Calculated properties

Compound	Symmetry	System	Theory	Remark	Substitution energy [eV]
ordered InAs$_{0.875}$Sb$_{0.125}$	R3	N replacing As (site 2 of 3), 1 in 14	PET-OMat-S (machine-learned potential)	-	1.33
Ca2Ru2O7	I41/amd	Gd substituting for Ca, 1 in 8	GGA-PBEsol	-	-2.89
Ga$_{2}$La$_{5}$	C2/c	In replacing Ga, 1 in 8	GGA-PBEsol	-	0.14
Ca$_{3}$Hf$_{4}$O$_{12}$Sr	Pm	Ba replacing Ca (site 2 of 3), 1 in 6	rev-vdW-DF2	doubtful: it includes the strain energy of another functional's geometry	0.65
Al$_{3}$InN$_{6}$Sc$_{2}$	Pmm2	Hg replacing Al (site 3 of 3), 1 in 12	HSE	-	7.58
Ni6SiSb	P4/mmm	Bi substituting for Si, 1 in 4	GGA-PBEsol	-	2.98
P$_{2}$Pd$_{7}$Sn	Fmmm	Pt replacing Pd (12-fold site), 1 in 21	GGA-PBEsol	-	0.24
MoSe$_{2}$Te$_{2}$W	Pmm2	I replacing Te (next to 3 W), 1 in 8	PET-OMAD-S+D3(BJ) (machine-learned potential)	-	0.27
Cu$_{2}$GeK$_{2}$S$_{4}$	P2/c	Si replacing Ge, 1 in 4	PET-OMat-S+D3(BJ) (machine-learned potential)	-	-1.03
Cs$_{4}$O$_{4}$Pt	I4/m	N replacing O, 1 in 16	SevenNet-0 (machine-learned potential)	-	3.93
FeLaSn$_{3}$	I4mm	Ni replacing Fe, 1 in 5	LDA	doubtful: it includes the strain energy of another functional's geometry	-0.63
AuSb$_{3}$Se$_{3}$	P2$_{1}$/m	Sn replacing Sb (next to 2 Au and 3 Se), 1 in 12	GGA-PBEsol	-	-0.29
As$_{7}$Ga$_{6}$In	Cm	Bi replacing As (site 5 of 7), 1 in 21	SevenNet-l3i5 (machine-learned potential)	-	1.06
1T-S$_{2}$Ti	-	I replacing S, 1 in 18	r2SCAN+D3(BJ)	-	0.49
SSe$_{3}$Te$_{2}$Zr$_{3}$	P3m1	Nb replacing Zr (site 3 of 3), 1 in 12	rVV10	-	2.25
In$_{3}$N$_{2}$P	Cmc2$_{1}$	Cd replacing In (site 3 of 3), 1 in 12	GGA-PBEsol	-	0.95
AuCoNNi$_{2}$	P2/m	C replacing N, 1 in 6	GGA-PBEsol	-	0.79
Al$_{2}$Cu$_{4}$Sr$_{3}$	C2/m	Ba replacing Sr (15-fold site), 1 in 9	MS-B86bl	doubtful: it includes the strain energy of another functional's geometry	0.16
La$_{2}$O$_{6}$SrZr	R3	vanadium replacing Zr, 1 in 4	r2SCAN+D3(BJ)-ATM	-	3.76
alpha-GeTe	R3m	Co substituting for Ge, 1 in 16	r2SCAN+rVV10	doubtful: it includes the strain energy of another functional's geometry	0.78
Pt2In3	P-3m1	Sb substituting for In (6-fold site), 1 in 18	HSE	doubtful: it includes the strain energy of another functional's geometry	0.98
K2CaMgAs2	P-4m2	Se substituting for As, 1 in 8	PBEsol+D3	doubtful: it includes the strain energy of another functional's geometry	-0.46
BIr	P$\bar{6}$m2	C replacing B, 1 in 18	TM	doubtful: it includes the strain energy of another functional's geometry	2.58
In$_{2}$S$_{2}$Te	I4$_{1}$md	Br replacing S, 1 in 12	HSE	-	1.16
TiV$_{5}$W$_{2}$	I4/mmm	Hf replacing Ti, 1 in 4	SevenNet-0 (machine-learned potential)	-	0.80
CdHg$_{2}$SSe$_{2}$	Cm	Te replacing S, 1 in 6	PET-OMat-S (machine-learned potential)	-	0.28
hexagonal FeGe	P6/mmm	Ta replacing Ge (site 2 of 2), 1 in 18	r²SCAN	doubtful: it includes the strain energy of another functional's geometry	0.77
ordered Ba$_{0.5}$Ca$_{0.5}$S	P6$_{3}$/mmc	Na replacing Ca, 1 in 8	r²SCAN	-	3.99
Al$_{6}$AsPSb$_{4}$	P1	Pb replacing Al (site 6 of 6), 1 in 24	LDA	doubtful: it includes the strain energy of another functional's geometry	1.57
Ba2AgZn3Sb4	C222	Ge substituting for Sb (site 1 of 3), 1 in 12	PET-OMAD-S (machine-learned potential)	doubtful	0.18
CN$_{4}$Si$_{2}$	Pc	Pd replacing Si, 1 in 8	LDA	doubtful: it includes the strain energy of another functional's geometry	7.51
rhombohedral B$_{2}$Mo	-	Na replacing Mo, 1 in 8	HSE	-	3.88